Computed values

1. AlGa₃Sb₂As₂ (Cm): PBE energy of formation -0.25 eV/atom
2. PbSiS4 (I-4): PBE+D3(BJ) (remark: doubtful: it includes the strain energy of another functional's geometry) energy of formation -0.42 eV/atom
3. TaZrC₂ (P4/mmm): r2SCAN energy of formation -0.91 eV/atom
4. Sn3CuO4 (P4mm): LDA (remark: doubtful) energy of formation -1.33 eV/atom
5. CuAuI₂ (P3m1): SCAN (remark: doubtful: it includes the strain energy of another functional's geometry) energy of formation -0.11 eV/atom
6. NbZrCN (R3m): PET-MAD-S 1.6 (machine-learned potential) energy of formation -1.26 eV/atom
7. Ta3Ru3P2 (Pm): LDA energy of formation -0.36 eV/atom
8. Sn3S4Se2 (P3m1): LDA energy of formation -0.44 eV/atom
9. TaAlPb₂O₆ (P4/mmm): SevenNet-l3i5 (machine-learned potential) energy of formation -2.20 eV/atom
10. Cd₂AsI (R3̄m): PBEsol energy of formation -0.24 eV/atom
11. V₃Fe₂Ba₅O₁₄ (P3̄m1): PBE+U energy of formation -2.67 eV/atom
12. LiOH (P4/nmm): PBE+D3 energy of formation -1.59 eV/atom; vs lab value: formation enthalpy -487.23 kJ/mol (298 K)
13. Pb₃Sn₉O₁₆ (C222): r2SCAN energy of formation -1.28 eV/atom
14. Sc4Al3N7 (R-3m), R-3m order with 43% unlike pairs: PBEsol energy of formation -1.72 eV/atom
15. PbK₂O₃ (Cmcm): PBE (remark: doubtful: it includes the strain energy of another functional's geometry) energy of formation -1.23 eV/atom
16. PbGe₂ZrTe₅ (P3m1): MS2 (remark: doubtful: it includes the strain energy of another functional's geometry) energy of formation -0.37 eV/atom